Calculated properties

InScSb2S6 (space group R3m, rhombohedral); optB88-vdW; hole effective mass (harmonic mean over directions) 0.631 mₑ
PbMgCs2Te4 (space group I-42m, tetragonal); PBEsol (remark: doubtful: the gap is so narrow that the bands may be inverted); hole effective mass (harmonic mean over directions) 0.473 mₑ
CdSbO2Cl (space group P21/m, monoclinic); r²SCAN+D4; hole effective mass (harmonic mean over directions) 1.168 mₑ
ordered Cs0.5Rb0.5CaSb (space group P4mm, tetragonal); BLYP (remark: doubtful); hole effective mass (harmonic mean over directions) 3.235 mₑ
Al2InLi3S6 (space group I-4, tetragonal); r²SCAN; hole effective mass (harmonic mean over directions) 0.835 mₑ
CuMgP (space group P4/nmm, tetragonal); r²SCAN; hole effective mass (harmonic mean over directions) 0.197 mₑ; Voigt–Reuss–Hill shear modulus 49.75 GPa; Young's modulus (Voigt–Reuss–Hill average) 128.8 GPa; elastic stiffness c11 194.1 GPa; elastic stiffness c12 30.27 GPa
ordered Zn0.8Hg0.2Se0.2Te0.8 (space group I-4, tetragonal); PBEsol; hole effective mass (harmonic mean over directions) 0.150 mₑ
ordered FrK2I2Br0.5Cl0.5 (space group Cm, monoclinic); PBEsol (remark: doubtful); hole effective mass (harmonic mean over directions) 1.675 mₑ
BaSrAl2Ga2O8 (space group P-3); r²SCAN+D4 (remark: doubtful); hole effective mass (harmonic mean over directions) 2.323 mₑ
Ag2ZnSiS4 (space group Pmn21, orthorhombic); MGGAC; hole effective mass (harmonic mean over directions) 1.139 mₑ
BeNaP (space group P-6m2, hexagonal); r²SCAN (remark: doubtful); hole effective mass (harmonic mean over directions) 0.609 mₑ
ordered Mo0.25W0.75O2 (space group Pm-3m, cubic); HISS (remark: doubtful); hole effective mass (harmonic mean over directions) 1.002 mₑ